DFT results

A Zn atom (with a share of the trapped electrons; neighbours O at 1.96, 1.98 and 2.03 Å; nearest metal Ga at 2.52 Å; 1.53 Å from the defect) at an O vacancy (charge 0; the missing O was bonded to 1 Ga and 3 Zn; nearest metals Zn at 1.5 Å, Ga at 1.5 Å, Zn at 2.0 Å, Zn at 2.3 Å and Zn at 3.4 Å) in a-InGaZnO (In:Ga:Zn = 1:3:6) was studied in r2SCAN (remark: not checked against measurements; a learned potential made the glass; with the core hole its sign may differ), where its initial-state Zn 1s binding-energy shift (relative to its element's mean in the defect-free film) equals 0.59 eV and its initial-state Zn 1s binding-energy shift (relative to the same atom without the defect) equals 0.85 eV. A Zn atom (neighbours O at 1.93, 1.98 and 2.00 Å; H at 1.69 Å; nearest metal Zn at 2.79 Å; 1.69 Å from the defect) at an O vacancy holding two H (charge +2; as one H on metal and a hydroxyl; the missing O was bonded to 1 In and 3 Zn; nearest metals Zn at 1.9 Å, Zn at 1.9 Å, In at 2.4 Å, Zn at 2.5 Å and Zn at 3.0 Å) in amorphous indium-zinc oxide (1:3 In:Zn) was studied in r2SCAN (remark: not checked against measurements; a learned potential made the glass; without the cell's charged background, about 0.2 eV higher per unit of positive charge; with the core hole its sign may differ), where its initial-state Zn 1s binding-energy shift (relative to its element's mean in the defect-free film) equals 1.18 eV and its initial-state Zn 1s binding-energy shift (relative to the same atom without the defect) equals 1.01 eV. A Zn atom (neighbours O at 1.96, 1.98, 2.06 and 2.06 Å; nearest metal Zn at 3.08 Å; 2.13 Å from the defect) at an O vacancy (charge +2; the missing O was bonded to 1 In, 1 Ga and 2 Zn; nearest metals Zn at 1.7 Å, Zn at 2.1 Å, Ga at 2.3 Å, In at 2.7 Å and Zn at 3.1 Å) in a-InGaZnO (In:Ga:Zn = 1:1:4) was studied in r2SCAN (remark: not checked against measurements; a learned potential made the glass; without the cell's charged background, about 0.2 eV higher per unit of positive charge; with the core hole its sign may differ), where its initial-state Zn 1s binding-energy shift (relative to its element's mean in the defect-free film) equals 0.49 eV and its initial-state Zn 1s binding-energy shift (relative to the same atom without the defect) equals 0.70 eV. Within r2SCAN, a Zn atom (bonded to 4 O; 3.81 Å from the defect) at an O vacancy holding one H (charge -1; as H on metal; the missing O was bonded to 1 In, 1 Ga and 1 Zn; nearest metals In at 1.5 Å, Ga at 1.6 Å, Ga at 2.6 Å, Ga at 3.5 Å and Ga at 3.6 Å) in amorphous InGaZnO4 (remark: not checked against measurements; a learned potential made the glass; the structure isn't a minimum in HSE06; metals trap two of the electrons, and in HSE06 such forms are almost never as stable as charge +1; without the cell's charged background, about 0.2 eV higher per unit of positive charge; with the core hole its sign may differ) is found to have an initial-state Zn 1s binding-energy shift (relative to its element's mean in the defect-free film) of -0.39 eV and an initial-state Zn 1s binding-energy shift (relative to the same atom without the defect) of -0.23 eV. A Zn atom (bonded to 4 O and 1 H; to 5 O without the defect; 1.87 Å from the defect) at an O vacancy holding one H (charge -1; as H on metal; the missing O was bonded to 3 In and 1 Zn; nearest metals In at 1.7 Å, In at 2.0 Å, In at 2.3 Å, In at 3.5 Å and In at 3.9 Å) in a-InGaZnO (In:Ga:Zn = 10:1:1) was studied in r2SCAN (remark: not checked against measurements; a learned potential made the glass; it may ionize in a larger cell; metals trap two of the electrons, and in HSE06 such forms are almost never as stable as charge +1; without the cell's charged background, about 0.2 eV higher per unit of positive charge; with the core hole its sign may differ), where its initial-state Zn 1s binding-energy shift (relative to its element's mean in the defect-free film) equals 0.48 eV and its initial-state Zn 1s binding-energy shift (relative to the same atom without the defect) equals 0.51 eV. A Zn atom (bonded to 4 O; 2.25 Å from the defect) at interstitial H (charge +1; as a hydroxyl; nearest metals Zn at 2.2 Å, Zn at 2.3 Å, In at 2.4 Å, Zn at 2.8 Å and In at 2.9 Å) in amorphous indium-zinc oxide (1:1 In:Zn) was studied in r2SCAN (remark: not checked against measurements; a learned potential made the glass; without the cell's charged background, about 0.2 eV higher per unit of positive charge; with the core hole its sign may differ), where its initial-state Zn 1s binding-energy shift (relative to its element's mean in the defect-free film) equals 0.26 eV and its initial-state Zn 1s binding-energy shift (relative to the same atom without the defect) equals -0.01 eV. Within r2SCAN, a Zn atom (bonded to 3 O and 1 H; to 3 O without the defect; 1.70 Å from the defect) at interstitial H (charge -1; as H on metal; nearest metals Zn at 1.6 Å, Zn at 1.7 Å, Zn at 2.7 Å, Zn at 2.8 Å and In at 2.8 Å) in amorphous In-Zn oxide (In:Zn = 1:5) (remark: not checked against measurements; a learned potential made the glass; usually not the lowest form at this charge; without the cell's charged background, about 0.2 eV higher per unit of positive charge; with the core hole its sign may differ) is found to have an initial-state Zn 1s binding-energy shift (relative to its element's mean in the defect-free film) of 0.57 eV and an initial-state Zn 1s binding-energy shift (relative to the same atom without the defect) of -0.46 eV. A Zn atom (bonded to 4 O; 2.89 Å from the defect) at interstitial H (charge -1; as a hydroxyl; nearest metals Zn at 2.4 Å, Zn at 2.4 Å, Zn at 2.6 Å, In at 2.6 Å and In at 2.7 Å) in a-InGaZnO (In:Ga:Zn = 3:1:2) was studied in r2SCAN (remark: not checked against measurements; a learned potential made the glass; it may ionize in a larger cell; metals trap two of the electrons, and in HSE06 such forms are almost never as stable as charge +1; without the cell's charged background, about 0.2 eV higher per unit of positive charge; with the core hole its sign may differ), where its initial-state Zn 1s binding-energy shift (relative to its element's mean in the defect-free film) equals 0.74 eV and its initial-state Zn 1s binding-energy shift (relative to the same atom without the defect) equals 0.07 eV. Within r2SCAN, a Zn atom (bonded to 4 O; 3.47 Å from the defect) at interstitial H (charge -1; as H on metal; nearest metals Zn at 1.7 Å, In at 2.1 Å, Zn at 2.3 Å, Ga at 2.6 Å and In at 3.2 Å) in a-InGaZnO (In:Ga:Zn = 1:1:2) (remark: not checked against measurements; a learned potential made the glass; usually not the lowest form at this charge; without the cell's charged background, about 0.2 eV higher per unit of positive charge; with the core hole its sign may differ) is found to have an initial-state Zn 1s binding-energy shift (relative to its element's mean in the defect-free film) of -0.57 eV and an initial-state Zn 1s binding-energy shift (relative to the same atom without the defect) of -0.05 eV. Within r2SCAN, a Zn atom (with a share of the trapped electrons; neighbours O at 2.00, 2.00 and 2.02 Å; nearest metal In at 2.85 Å; 1.43 Å from the defect) at an O vacancy (charge 0; the missing O was bonded to 2 In, 1 Ga and 1 Zn; nearest metals Zn at 1.4 Å, In at 2.3 Å, In at 2.4 Å, Ga at 2.4 Å and Zn at 3.5 Å) in a-InGaZnO (In:Ga:Zn = 2:1:1) (remark: not checked against measurements; a learned potential made the glass; it may ionize in a larger cell; with the core hole its sign may differ) is found to have an initial-state Zn 1s binding-energy shift (relative to its element's mean in the defect-free film) of 0.86 eV and an initial-state Zn 1s binding-energy shift (relative to the same atom without the defect) of 1.14 eV. A Zn atom (bonded to 3 O; 2.57 Å from the defect) at interstitial H (charge -1; as a hydroxyl; nearest metals Zn at 2.4 Å, Zn at 2.4 Å, Zn at 2.6 Å, Zn at 2.6 Å and Zn at 3.3 Å) in amorphous Ga-Zn oxide (Ga:Zn = 1:5) was studied in r2SCAN (remark: not checked against measurements; a learned potential made the glass; it may ionize in a larger cell; metals trap two of the electrons, and in HSE06 such forms are almost never as stable as charge +1; includes a lasting rearrangement of the glass; without the cell's charged background, about 0.2 eV higher per unit of positive charge; with the core hole its sign may differ), where its initial-state Zn 1s binding-energy shift (relative to its element's mean in the defect-free film) equals 0.56 eV and its initial-state Zn 1s binding-energy shift (relative to the same atom without the defect) equals 0.17 eV. A Zn atom (neighbours O at 1.94, 1.99, 2.03 and 2.03 Å; nearest metal Ga at 3.02 Å; 2.9 Å from the defect) at an O vacancy (charge +2; the missing O was bonded to 3 In and 1 Ga; nearest metals Ga at 2.1 Å, In at 2.3 Å, In at 2.4 Å, In at 2.8 Å and Zn at 2.9 Å) in a-InGaZnO (In:Ga:Zn = 3:2:1) was studied in r2SCAN (remark: not checked against measurements; a learned potential made the glass; includes a lasting rearrangement of the glass; without the cell's charged background, about 0.2 eV higher per unit of positive charge; with the core hole its sign may differ), where its initial-state Zn 1s binding-energy shift (relative to its element's mean in the defect-free film) equals -0.07 eV and its initial-state Zn 1s binding-energy shift (relative to the same atom without the defect) equals -0.59 eV.